Calculated properties

AlInO$_2$ (No. 166) by DFT (LDA) => N(E) within ~0.2 eV of E$_F$ 0.112 states/eV per atom
TiHfO$_4$ (No. 115), at p = 12 GPa by DFT-PBEsol (remark: doubtful) => effective mass of electrons 0.96 m₀
Be5CdO6 (Cm) by DFT (LDA) => ⟨d⟩ from the Cd site to its 4 NNs 2.179 Å
Pb$_4$SSe$_3$ (No. 25) by r²SCAN+rVV10 => formation energy from the elements -0.68 eV per atom
FeMnVTi (No. 99) by DFT (LDA) (remark: doubtful: the average over energy may be far from the value at the Fermi level itself, and can even change the other way) => N(E) within ~0.2 eV of E$_F$ 0.310 states/eV per atom
CrVLi$_2$O$_4$ (No. 12), +3% strain applied along the [001] axis by DFT-HSE06 => magnetic moment per atom 0.00 μ_B/atom
gamma-InSe, +1.5% strain applied along the [11$\bar{2}$0] axis by PBE+D3(BJ) => E$_{strained}$ − E$_{unstrained}$ 1.053 meV/atom, tension-positive uniaxial stress 0.761 GPa
SnSe$_2$, nanosheet by DFT-PBE => average in-plane Young's modulus Y$_{2D}$ 55.42 N/m
Sn$_2$NiCu$_3$Ag$_2$ (No. 6), -1.5% strain applied along the [010] axis by PET-OMat-S (machine-learned potential) => volume per atom 15.9 A^3/atom
Zr$_4$Hf$_3$Ge (No. 25), same cell size and shape as Hf$_3$Zr$_4$Sn by r²SCAN+rVV10 => N(E) within ~0.2 eV of E$_F$ 0.927 states/eV per atom
B2NAs (P-6m2), on the lattice of B2NP by DFT (LDA) (remark: without LO-TO splitting) => top zone-centre optical mode 1375 cm^-1
Ni$_2$Pt$_2$GeSi$_3$ (No. 6) by DFT-PBEsol => volume per atom 13.8 A^3/atom
ZrAl$_2$PbO$_6$ (No. 155) by DFT-PBEsol => theoretical smallest direct gap 2.795 eV
AlIn$_5$P$_4$As$_2$ (No. 8) by MACE-MPA-0 (machine-learned potential) => shear modulus (VRH average) 27.95 GPa, Hill-averaged Young's modulus 73.71 GPa, ν (Hill average) 0.319, empirically predicted hardness H$_V$ 4.221 GPa, polycrystalline P-wave velocity 4.788 km s⁻¹, polycrystalline transverse sound velocity 2.471 km s⁻¹
Sn$_8$AgAu (No. 21), same cell size and shape as AuCuSn$_8$ by DFT-PBEsol => avg. NN distance r$_{NN}$ 2.828 Å, ⟨d⟩ from the Ag site to its 8 NNs 2.850 Å
monoclinic ZrO$_2$ (No. 14), biaxial ε$_∥$ = +1.5%, (001) plane by DFT-PBE => longest Zr–X distance (X = first-shell neighbor) 2.328 Å, strain along the (001) plane normal -1.317 %
SnGeTe2, sheet, +1% biaxial strain in its plane by DFT (LDA) => hole eff. mass (directional harmonic avg.) 0.101 m₀, E$_{strained}$ − E$_{unstrained}$ 1.862 meV/atom, mean in-plane stress (σ$_{xx}$ + σ$_{yy}$)/2 (negative in compression) 0.640 N/m
MoSn2S6 (C2/m) by rev-vdW-DF2 => magnetic moment per atom 0.08 μ_B/atom
MgZn2O3 (I-4m2), +2.4% biaxial strain in the (001) plane by vdW-DF-C09 => E$_{strained}$ − E$_{unstrained}$ 2.507 meV/atom, mean in-plane stress (negative in compression) 1.417 GPa
FeSe, nanosheet by MS2 (remark: doubtful) => N(E) within ~0.2 eV of E$_F$ 0.673 states/eV per atom
NbTaS$_2$Se$_2$, nanosheet, +1.6% equibiaxial in-plane strain by DFT-r2SCAN => electron work function 5.05 eV
Ta$_2$HfCN$_2$ (No. 156) by AM05 => N(E) within ~0.2 eV of E$_F$ 0.364 states/eV per atom
Li2Lu (Fd-3m) by SevenNet-l3i5 (machine-learned potential) (remark: without LO-TO splitting) => top zone-centre optical mode 511 cm^-1
Mo$_4$S$_4$SeTe$_3$ (No. 8), biaxial ε$_∥$ = +1.6%, (100) plane by SevenNet-l3i5+D3(BJ) (machine-learned potential) => E$_{strained}$ − E$_{unstrained}$ 5.514 meV/atom, mean in-plane stress (negative in compression) 2.716 GPa